heavily iodine-doped β-Ga₂O₃ (C2/m) with dopants occupying 5.56% of the oxygen sites (3.2×10²¹ atoms/cm³) (q = 0 dopants in a periodic supercell, 3 Ga first neighbours incl. 1 tetrahedral Ga, undoped-host r2SCAN lattice parameters, scalar-relativistic) was studied in LAK on r2SCAN geometries (remark: not checked against measurements), where its Fermi energy above the conduction band edge for jellium doping of the pure host to the same electron density equals 1.889 eV.
The tin–vacancy complex (SnGe–VSi) in zinc-blende SiGe (an ordered alloy, charge -1, spin 1/2, about Cs symmetry, nucleus: Si with 3 Ge at 2.39 to 2.45 Å and 1 Sn at 2.73 Å, 4.25 Å from the atom with the most spin) was studied in DD-PBE0 on HSE06 geometries (remark: sensitive to the k-mesh; rough, as it's sensitive to the k-mesh; the isotropic part lacks core polarization), where its ²⁹Si Fermi contact term equals 24.2 MHz and its ²⁹Si anisotropic hyperfine parameter b (with A∥ = a + 2b) equals 2.13 MHz.